Computed values

[VASP (LDA)] Ga knocked out of GaP at −1% strain: threshold displacement energy = 9.86 eV, Frenkel-pair formation energy EFP = 5.55 eV, energy barrier for return = 0.426 eV, pair relaxation volume = -4.06 Å3
[PBEsol Born-Oppenheimer dynamics] knock-on displacement of Ge in GaP at a strain of +2%: threshold displacement energy = 8.89 eV
[VASP (LDA)] Mg knocked out of InAs at −1% strain: threshold displacement energy = 5.38 eV, energy barrier for return = 0.571 eV, pair relaxation volume = -19.9 Å3
[VASP (LDA)] knock-on displacement of Tl in GaSb at a strain of +2%: threshold displacement energy = 7.44 eV, threshold electron energy for displacement = 474 keV, Frenkel-pair formation energy EFP = 3.10 eV, energy barrier for return = 0.397 eV
[VASP (LDA)] Sn knocked out of GaSb at +1% strain: threshold displacement energy = 8.16 eV, energy barrier for return = 0.528 eV, pair relaxation volume = -8.23 Å3
[VASP (LDA)] In knocked out of GaAs at +2% strain: threshold displacement energy = 9.82 eV, threshold electron energy for displacement = 376 keV, Frenkel-pair formation energy EFP = 4.59 eV, energy barrier for return = 0.286 eV
[VASP (LDA)] knock-on displacement of Si in InP at a strain of +1%: threshold displacement energy = 8.91 eV, energy barrier for return = 0.887 eV, pair relaxation volume = 6.65 Å3
[VASP (LDA)] Tl knocked out of InSb: threshold displacement energy = 6.30 eV, threshold electron energy for displacement = 417 keV, energy barrier for return = 0.640 eV, pair relaxation volume = -22.4 Å3
[VASP (LDA)] knock-on displacement of Tl in InAs at a strain of +2%: threshold displacement energy = 7.68 eV, threshold electron energy for displacement = 485 keV, energy barrier for return = 0.359 eV, pair relaxation volume = -8.03 Å3
[VASP (LDA)] In knocked out of AlAs at +1.5% strain: threshold displacement energy = 10.4 eV, threshold electron energy for displacement = 392 keV, Frenkel-pair formation energy EFP = 5.28 eV, pair relaxation volume = -2.76 Å3
[PBEsol Born-Oppenheimer dynamics] knock-on displacement of Hg in AlSb at a strain of −2.5%: threshold displacement energy = 5.06 eV
[VASP (LDA)] knock-on displacement of Sn in AlAs at a strain of +2%: threshold displacement energy = 11.3 eV, threshold electron energy for displacement = 429 keV, Frenkel-pair formation energy EFP = 6.17 eV, energy barrier for return = 0.362 eV
[PBEsol Born-Oppenheimer dynamics] knock-on displacement of Cd in GaP at a strain of −2%: threshold displacement energy = 7.39 eV
[VASP (LDA)] knock-on displacement of Cd in GaSb at a strain of −2%: threshold displacement energy = 6.67 eV, threshold electron energy for displacement = 270 keV, Frenkel-pair formation energy EFP = 2.56 eV, energy barrier for return = 0.295 eV
[PBEsol Born-Oppenheimer dynamics] Tl displaced from its lattice site in GaAs: threshold displacement energy = 8.29 eV
[VASP (LDA)] knock-on displacement of Hg in AlP at a strain of −1.6%: threshold displacement energy = 10.5 eV, threshold electron energy for displacement = 605 keV, Frenkel-pair formation energy EFP = 5.19 eV, pair relaxation volume = -7.20 Å3
[PBEsol Born-Oppenheimer dynamics] knock-on displacement of Al in GaAs at a strain of +2%: threshold displacement energy = 7.14 eV
[PBEsol Born-Oppenheimer dynamics] knock-on displacement of Cd in AlAs at a strain of −1%: threshold displacement energy = 6.43 eV
[VASP (LDA)] knock-on displacement of Tl in InP at a strain of −1.5%: threshold displacement energy = 11.0 eV, threshold electron energy for displacement = 634 keV, Frenkel-pair formation energy EFP = 4.79 eV, pair relaxation volume = -14.1 Å3